Calculated properties

formula & symmetry & case & functional & remark & result \\
\hline
Pd2TeSe6 & P-31m & (0001) surface, 19.4 Å film & GGA-PBEsol & - & near-Fermi-level density of states (DOS, window half-width ≈ 0.2 eV) 0.405 states/eV per atom \\
(100)-oriented CaRu$_2$As$_2$ surface & I4/mmm, #139 & d$_{slab}$ = 8.3 Å & LDA (VWN) & - & near-Fermi-level density of states (DOS, window half-width ≈ 0.2 eV) 0.595 states/eV per atom \\
alpha-Sr$_2$VO$_4$ & I4/mmm, #139 & - & GGA-PBEsol & - & near-Fermi-level density of states (DOS, window half-width ≈ 0.2 eV) 0.324 states/eV per atom; degree of spin polarisation around E$_F$ 82.46 %; highest spin moment of any atom 0.632 μB \\
PdSe2 & Pa-3 & (001) surface, 6.2 Å film & GGA-PBEsol & doubtful & near-Fermi-level density of states (DOS, window half-width ≈ 0.2 eV) 0.283 states/eV per atom \\
(010)-oriented PdIn$_2$ surface & Fddd, #70 & d$_{slab}$ = 7.4 Å & WC & - & near-Fermi-level density of states (DOS, window half-width ≈ 0.2 eV) 0.439 states/eV per atom \\
(100)-oriented PtAg$_3$ surface & I4/mmm, #139 & d$_{slab}$ = 8.1 Å & r²SCAN & - & near-Fermi-level density of states (DOS, window half-width ≈ 0.2 eV) 0.284 states/eV per atom \\
(110)-oriented Pd$_8$AgGa$_2$ surface & C2/m, #12 & d$_{slab}$ = 3.8 Å & DFT-LDA & - & near-Fermi-level density of states (DOS, window half-width ≈ 0.2 eV) 0.655 states/eV per atom \\
Pd$_5$SnSe$_2$ & I4/mmm, #139 & isolated sheet, layer count 1 & r²SCAN & doubtful & near-Fermi-level density of states (DOS, window half-width ≈ 0.2 eV) 0.455 states/eV per atom \\